compound & system & functional & remark & result \\
\hline
hydroxylated α-Al2O3(0001) (15.3 bridging OH/nm²) & Al atom (in C2H6AlO; bonded to O and C, and to 2 O of the surface) of the adsorbed product of the step O-AlMe2* + H2O2 → O-AlMe(OMe)* + H2O (earlier: AlMe3 monomer binds at O-H and loses Me as CH4), adsorbed at an areal density of 0.73/nm² & HSE06 ΔSCF on r2SCAN+rVV10 geometries & its lab check passed, but had no case like this; its calibration, in a metal, may not carry over; the product may have lower forms & Al 2p3/2 binding energy (referenced to the vacuum level of the adsorbate-free surface, calibrated to one measured line) 77.43 eV \\
clean AlN(10-10) slab & surface Al atom (bonded to 3 N, and to Cl of the adsorbate; level with the adsorbate-free surface's top heavy atom; one of 2 alike) beside the adsorbed product of the step Si2Cl6 → SiCl3* + SiCl3* (SiCl3 = trichlorosilyl), adsorbed at an areal density of 1.08/nm² & PBEsol ΔSCF on r2SCAN+rVV10 geometries & its lab check passed, but had no case like this; its calibration, in a metal, may not carry over; the product may have lower forms & Al 2p3/2 binding energy (referenced to the vacuum level of the adsorbate-free surface, calibrated to one measured line) 77.91 eV \\
bare Al(111) surface & surface Al atom (bonded to 9 Al, and to O of the adsorbate; 0.1 Å above the adsorbate-free surface's top heavy atom; one of 2 alike) beside reacted CO2 (split into O (on Al) and CO (on Al)), adsorbed at an areal density of 0.91/nm² & PBEsol ΔSCF on r2SCAN+rVV10 geometries & its lab check passed, but had no case like this; other products may be lower & binding energy of the Al 2p3/2 photoemission line (zero at the Fermi level, calibrated using one measured line) 73.10 eV; Al 2p3/2 binding energy shift relative to the substrate peak 0.46 eV \\